{"formula": "Sc2In3N5", "sg": "R3m", "case": "(11-20) surface, 5.2 Å film", "xc": "GGA-PBEsol", "surface energy per unit area [J m-2]": 1.57}
{"formula": "tetragonal KNaNbO5Sm", "sg": "P4/nmm, No. 129", "case": "(100) slab, 5.6 Å thick", "xc": "r²SCAN", "remark": "doubtful: it includes the strain energy of another functional's geometry", "surface energy per unit area [J m-2]": 0.78}
{"formula": "tetragonal AuPd3", "sg": "I4/mmm, No. 139", "case": "(100) slab, 9.8 Å thick", "xc": "EAM (force field)", "surface energy per unit area [J m-2]": 1.47}
{"formula": "monoclinic C4MoTi3", "sg": "C2/m, No. 12", "case": "(010) slab, 7.6 Å thick", "xc": "HSE", "remark": "doubtful: it includes the strain energy of another functional's geometry", "surface energy per unit area [J m-2]": 3.58}
{"formula": "trigonal Co4IrNi3", "sg": "P3m1, No. 156", "case": "(11-20) slab, 5.1 Å thick", "xc": "HSE12s", "remark": "doubtful: it includes the strain energy of another functional's geometry", "surface energy per unit area [J m-2]": 1.67}
{"formula": "trigonal PtB (platinum monoboride)", "sg": "P-3m1, No. 164", "case": "(10-10) slab, 13.3 Å thick", "xc": "MS-B86bl", "remark": "doubtful: it includes the strain energy of another functional's geometry", "surface energy per unit area [J m-2]": 1.61}
{"formula": "tetragonal PuSbTe", "sg": "P4/nmm, No. 129", "case": "(100) slab, 10.7 Å thick", "xc": "GGA-PBEsol", "surface energy per unit area [J m-2]": 0.95}
{"formula": "EuIn2Ir4Ge4", "sg": "I-42m", "case": "(100) surface, 10.4 Å film", "xc": "r²SCAN", "surface energy per unit area [J m-2]": 1.94}
{"formula": "tetragonal Cl6Cs2CuMn", "sg": "I4/mmm, No. 139", "case": "(100) slab, 3.6 Å thick", "xc": "SevenNet-0 (machine-learned potential)", "surface energy per unit area [J m-2]": 0.13}
{"formula": "trigonal CdSb2", "sg": "P-3m1, No. 164", "case": "(0001) slab, 5.5 Å thick", "xc": "PET-MAD-S 1.6 (machine-learned potential)", "surface energy per unit area [J m-2]": 0.94}
{"formula": "trigonal CsIO6Pd", "sg": "P312, No. 149", "case": "(11-20) slab, 10.3 Å thick", "xc": "HSE", "surface energy per unit area [J m-2]": 0.97}
{"formula": "rhombohedral CuGdO2", "sg": "R-3m, No. 166", "case": "(11-20) slab, 5.4 Å thick", "xc": "PBEsol+SOC", "surface energy per unit area [J m-2]": 1.01}